First-principles data

Q: What does PBEsol give for the (101) surface of Ta2Si [I4/mcm] (5.9 Å film)?
A: The density of electronic states g(E) within roughly 0.2 eV on either side of the Fermi level is 0.869 states/eV per atom.

Task: estimate the PBE result for a (100) surface slab of YMnAl (about 10 Å thick (on the ordered crystal's own axes), with As for the outermost Al).
Answer: density of electronic states g(E) within roughly 0.2 eV on either side of the Fermi level 1.028 states/eV per atom, spin polarization around the Fermi energy -22.57 % and largest atomic spin magnetic moment 2.922 μB